A Zn atom (bonded to 3 O; 3.58 Å from the defect) at interstitial H (charge -1; as a hydroxyl; nearest metals Zn at 2.4 Å, In at 2.7 Å, In at 2.8 Å, Zn at 2.9 Å and In at 2.9 Å) in a-InGaZnO4 at a low density of 4.75 g/cm³ was studied in r2SCAN (remark: not checked against measurements; a learned potential made the glass; metals trap two of the electrons, and in HSE06 such forms are almost never as stable as charge +1; includes a lasting rearrangement of the glass; without the cell's charged background, about 0.2 eV higher per unit of positive charge; with the core hole its sign may differ), where its Zn 1s binding energy shift without final-state effects, relative to the Zn average in the defect-free film equals 0.68 eV and its Zn 1s binding energy shift in the initial-state approximation, relative to the same atom without the defect equals 0.19 eV.
A Zn atom (bonded to 4 O; to 5 O without the defect; 2.41 Å from the defect) at an O vacancy holding one H (charge +1; as H on metal; the missing O was bonded to 1 In, 1 Ga and 2 Zn; nearest metals Zn at 1.9 Å, Ga at 1.9 Å, In at 2.2 Å, Zn at 2.4 Å and In at 3.4 Å) in amorphous phase of In-Ga-Zn-O with 1:1:2 cation stoichiometry was studied in r2SCAN (remark: not checked against measurements; a learned potential made the glass; without the cell's charged background, about 0.2 eV higher per unit of positive charge; with the core hole its sign may differ), where its Zn 1s binding energy shift without final-state effects, relative to the Zn average in the defect-free film equals 0.13 eV and its Zn 1s binding energy shift in the initial-state approximation, relative to the same atom without the defect equals 0.30 eV.
A Zn atom (bonded to 4 O; 2.17 Å from the defect) at an O vacancy (charge 0; the missing O was bonded to 1 Ga and 3 Zn; nearest metals Zn at 1.5 Å, Ga at 1.6 Å, Zn at 2.2 Å, Zn at 2.6 Å and Zn at 2.8 Å) in amorphous phase of In-Ga-Zn-O with 1:1:4 cation stoichiometry was studied in r2SCAN (remark: not checked against measurements; a learned potential made the glass; includes a lasting rearrangement of the glass; with the core hole its sign may differ), where its Zn 1s binding energy shift without final-state effects, relative to the Zn average in the defect-free film equals 0.14 eV and its Zn 1s binding energy shift in the initial-state approximation, relative to the same atom without the defect equals 0.22 eV.
A Zn atom (with a share of the trapped electrons; neighbours O at 2.02, 2.03 and 2.10 Å; nearest metal Ga at 2.52 Å; 1.68 Å from the defect) at an O vacancy (charge 0; the missing O was bonded to 1 Ga and 2 Zn; nearest metals Ga at 1.6 Å, Zn at 1.7 Å, Zn at 2.4 Å, Zn at 2.8 Å and Zn at 2.8 Å) in amorphous GaZnO_x (Ga/Zn = 1/5) was studied in r2SCAN (remark: not checked against measurements; a learned potential made the glass; with the core hole its sign may differ), where its Zn 1s binding energy shift without final-state effects, relative to the Zn average in the defect-free film equals 0.22 eV and its Zn 1s binding energy shift in the initial-state approximation, relative to the same atom without the defect equals 0.77 eV.
A Zn atom (bonded to 4 O; 3.93 Å from the defect) at an O vacancy holding one H (charge +1; as H on metal; the missing O was bonded to 3 In and 1 Zn; nearest metals Zn at 2.0 Å, In at 2.1 Å, In at 2.2 Å, In at 2.7 Å and Zn at 2.8 Å) in amorphous InZnO_x (In/Zn = 1/3) was studied in r2SCAN (remark: not checked against measurements; a learned potential made the glass; without the cell's charged background, about 0.2 eV higher per unit of positive charge; with the core hole its sign may differ), where its Zn 1s binding energy shift without final-state effects, relative to the Zn average in the defect-free film equals 0.11 eV and its Zn 1s binding energy shift in the initial-state approximation, relative to the same atom without the defect equals 0.03 eV.
Within r2SCAN, a Zn atom (with a share of the trapped electrons; neighbours O at 1.97, 1.98 and 2.00 Å; nearest metal In at 2.80 Å; 4.17 Å from the defect) at interstitial H (charge -1; as a hydroxyl; nearest metals Zn at 2.4 Å, Zn at 2.4 Å, Zn at 2.6 Å, Zn at 2.8 Å and Zn at 2.9 Å) in amorphous InZnO_x (In/Zn = 1/5) (remark: not checked against measurements; a learned potential made the glass; it may ionize in a larger cell; metals trap two of the electrons, and in HSE06 such forms are almost never as stable as charge +1; includes a lasting rearrangement of the glass; without the cell's charged background, about 0.2 eV higher per unit of positive charge; with the core hole its sign may differ) is found to have a Zn 1s binding energy shift without final-state effects, relative to the Zn average in the defect-free film of 0.54 eV and a Zn 1s binding energy shift in the initial-state approximation, relative to the same atom without the defect of 0.29 eV.